Task: estimate the MACE-MPA-0 (machine-learned potential) result for ordered Ba₀.₅Ca₀.₅IrGe₃ (space group Amm2) (at 6 gigapascals).
Answer: lowest optical phonon at the zone centre (negative if imaginary) 79.25 cm⁻¹

Task: estimate the CAM-B3LYP result for TaCa₂NaO₅ (space group Immm).
Answer: lowest optical phonon at the zone centre (negative if imaginary) -117.4 cm⁻¹

Task: estimate the r2SCAN result for CdHg₂SeTe₂ (space group Cm).
Answer: lowest optical phonon at the zone centre (negative if imaginary) 19.39 cm⁻¹, mean lattice thermal conductivity at 300 K 0.679 W/(m K) and mean lattice thermal conductivity at 300 K with a single isotope of each element 0.680 W/(m K)

Q: What does r²SCAN+D3(BJ) give for SnPt2S4Se2 (space group P3m1) (-1.5% uniaxial strain along [1-100])?
A: The lowest optical phonon at the zone centre (negative if imaginary) is 22.46 cm⁻¹.

Q: What does PBEsol give for MgYNi4 (space group F-43m)?
A: The lowest optical phonon at the zone centre (negative if imaginary) is 147.1 cm⁻¹.

Task: estimate the MACE-MPA-0 (machine-learned potential) result for Fe₂BaSe₄ (space group I4/m) (remark: not the ground state).
Answer: lowest optical phonon at the zone centre (negative if imaginary) 43.65 cm⁻¹

Q: What does PET-OMAD-S (machine-learned potential) give for Cd₂ZnSe₃ (space group P3m1) (uniaxial [0001] strain of -1%)?
A: The lowest optical phonon at the zone centre (negative if imaginary) is 22.66 cm⁻¹.

Q: What does SevenNet-l3i5+D3(BJ) (machine-learned potential) give for ZnHgGe2O6 (space group R3)?
A: The lowest optical phonon at the zone centre (negative if imaginary) is 96.66 cm⁻¹.

Q: What does PBEsol give for Na5PS (space group P4/mmm)?
A: The lowest optical phonon at the zone centre (negative if imaginary) is 85.18 cm⁻¹.

Task: estimate the PBEsol result for Al2CO (space group R-3m).
Answer: lowest optical phonon at the zone centre (negative if imaginary) 146.0 cm⁻¹

Task: estimate the HSE06 result for ordered Ga₀.₇₅Al₀.₂₅P₀.₂₅As₀.₇₅ (space group Amm2) ((001) biaxial strain, ε = -0.75%).
Answer: lowest optical phonon at the zone centre (negative if imaginary) 64.26 cm⁻¹

Task: estimate the PBEsol result for InGaN2 (space group P3m1) (-1% uniaxial strain along [0001]).
Answer: lowest optical phonon at the zone centre (negative if imaginary) 105.3 cm⁻¹